- cubic La2O3 (space group Ia-3), interstitial Ar: r2SCAN meta-GGA (remark: the spin is unsure; a lower state may be missing) number of singly occupied orbitals in the 0 charge state 0.0, number of singly occupied orbitals in the -1 charge state 1, local magnetic moment on the Ar atom in charge state -1, within its PAW sphere 0.00 μB
- Si₄O₅N₂ glass, reaction Si-N + HBr → Si-Br + H-N of one molecule with one Si-N bond, a single 1.73 Å bond taken as typical, Si under attack has 2 Si–O and 2 Si–N bonds, leaving N bridges 3 Si with angles of 107° and 129° to the attacked bond: r2SCAN on r2SCAN+rVV10 geometries (remark: barely checked against measurements; a learned potential made the glass; probably about 0.2 eV too low, to judge by coupled cluster on molecules; the highest of 2 saddles; the attacked bond doesn't fully break) TS energy (relative to the isolated molecule and bare glass) 1.95 eV, activation energy Ea from the lowest-energy pre-reaction state at the bond 2.05 eV
- α-Al₂O₃ (0001) (hydroxylated, bridging OH: 15.3 nm⁻²), C atom (in a molecule with no bond to the surface; bonded to 3 H and Si; one of 3 alike) of intact adsorbed SiMe3(NMe2), surface coverage 0.73 nm⁻²: r2SCAN ΔSCF on r2SCAN+rVV10 geometries (remark: not checked against measurements) EB(C 1s) − EB(C 1s of C bonded to 3 H and one Si in SiMe3(NMe2) gas) -0.80 eV, initial-state component of the C 1s chemical shift with respect to C with one Si and 3 H neighbours in N,N-dimethyltrimethylsilylamine vapour 0.07 eV, C 1s XPS shift, final-state part (ref. C bonded to 3 H and 1 Si in SiMe3(NMe2) gas) -0.87 eV
- aminated monoclinic HfO₂(001) with surface densities of 3.8 bridging NH₂/nm² and 3.8 bridging OH/nm², band of the Hf-Cl stretch of Cl bonded to Hf (the lower in wavenumber of 2 such; one mode per cell) at the reacting site after the step N-H* + HfCl4 → N-HfCl3* + HCl, A_cell = 1.1 nm²: r2SCAN+rVV10 (remark: the product may have lower forms) mean bond length ⟨r⟩ of the stretching bonds 2.404 Å, longitudinal Cartesian force constant between the bonded atoms 8.7 eV/Å²
- subsurface nitrogen occupying an interstitial position in Si-terminated PtSi(011), axis convention b < a < c, θ(N) = 1.3 nm⁻², preferred site between 2.37 and 4.73 Å deep: RPBE on rescaled rev-vdW-DF2 geometries (remark: the same calculation in rev-vdW-DF2 missed its lab check on pure metals) ΔE_abs for NH₃(g) → N(abs) + 3/2 H₂(g) (negative if exothermic) 2.80 eV
- a free-standing (100) film of 6 cation layers cut from polar orthorhombic (Pca21) ZrO2, polar axis c, 1×2 cell, bare, doped with 1 Ce for Zr per 51 Å² cell, dopants in the second cation layer: PBEsol on r2SCAN+rVV10 geometries (remark: the same calculation in r2SCAN+rVV10 missed its lab check; the doped film is only metastable with the dopants in the middle) Ce segregation energy relative to the film centre, negative when favourable -0.060 eV per Ce
- isolated slab with 6 metal-atom layers built from bulk P21/c ZrO₂ in the (-111) orientation, clean surfaces, 2 Ga substituting for Zr and 1 O vacancy per 44 Å² cell, dopants in the subsurface (second) cation layer: r2SCAN+rVV10 (remark: not checked against measurements; the k-mesh can miss a band edge) vacuum level on the side nearer the dopants minus the valence band edge energy 6.95 eV, ionization energy at the surface far from the dopants 6.84 eV, electron affinity (EA) at the face closest to the dopants 3.04 eV, electron affinity of the far surface 2.93 eV, theoretical VBM–CBM gap (counting any surface states) 3.9 eV
- Mo₃Si (trimolybdenum silicide) (space group #223), lithium diffusing by the vacancy mechanism, Mo-substitutional, in a pair with V_Mo, rich limits at Δμi = 0 or zero vacancy formation energy, whichever is reached first, without other compounds: optB86b-vdW on r2SCAN geometries (remark: the same calculation in r2SCAN missed its lab check; diffusion in real samples may be far faster) activation energy for diffusion including vacancy formation in the molybdenum-rich limit 4.27 eV, activation energy for diffusion including vacancy formation in the silicon-rich limit 3.86 eV